DFT results

At the r²SCAN with hybrid band edges level, the SiGe/amorphous La2Si2O7 interface (remark: a learned potential made the glass; this method failed its lab check) shows a CBO (insulator − the semiconductor) of 2.935 eV and a VBO (semiconductor − the insulator) of 2.938 eV.
At the HSE06 hybrid DFT level, NiGe(101)/Ge(111) interface with Ti substituted for Ni (1.79×10¹⁴ per cm²) (remark: an idealized interface; the same calculation in r2SCAN failed its lab check) shows an E_seg (relative to bulk NiGe) of -0.84 eV.
According to r²SCAN+rVV10, P63/mmc Hf3Al3C5(0001) with a Cmcm NiB(010) overlayer has a separation work of 3.23 J/m2, a closest atomic contact across the interface of 2.36 angstrom and a contact potential difference Φ(film) − Φ(substrate) of 1.89 eV.
According to r²SCAN+rVV10 with HSE06 band edges, Pnma LaCrO3(100) covered by R3c BiFeO3(11-20) has a VBO (film − the substrate) of -0.22 eV and a CBO (film − the substrate) of -1.25 eV.
At the r²SCAN+rVV10 with dielectric-dependent hybrid r²SCAN band edges level, I-42d CuGaSe2(101) covered by I-42d AgGaS2(101) (remark: not checked against measurements) shows a VBO (film − the substrate) of -1.09 eV and a CBO (film − the substrate) of 0.24 eV.
At the r²SCAN+rVV10 with HSE06 band edges level, the Fd-3m Bi2Ru2O7(110)/P-4m2 AlInP2(100) [zincblende (110)] contact (remark: this method failed a lab check: a barrier's change between two metals on one substrate) shows an n-SBH of 1.45 eV and a p-SBH of 0.74 eV.
At the r2SCAN meta-GGA level, the interface between Ru2Si and Si(110), with P segregated at the interface shows an interface energy of -0.43 J/m2.
According to r²SCAN+rVV10 with HSE06 band edges, I-42d MgGeAs2(100) covered by P63mc GaN(10-10) has a VBO (film − the substrate) of -1.23 eV and a CBO (film − the substrate) of 0.46 eV.
At the r²SCAN+rVV10 level, Fm-3m Cu(110) on R3c BaB2O4(11-20) (remark: this method failed a lab check: work of separation) shows a separation work of 0.79 J/m2.
At the r²SCAN+rVV10 level, the CuAu(101)/rutile-structured SnO2(100) interface shows an equilibrium interface separation d_eq of 1.72 angstrom.
At the r²SCAN+rVV10 level, P4/mbm Nb3B2(100) on Fm-3m KH(100) (remark: this method failed a lab check: work of separation) shows a separation work of 1.18 J/m2.
According to a dielectric-dependent hybrid + SOC, the junction between YLuO3 and SrTi0.25Sn0.75O3, strained to SrTi0.25Sn0.75O3 (001) (remark: this method failed a lab check: barrier for electrons) has a CBO (second layer − the first layer) of -1.887 eV.